1. SnAl2 [Fm-3m, #225]: PBEsol (remark: doubtful) electronic density of states near the Fermi level (within about 0.2 eV) 0.269 states/eV per atom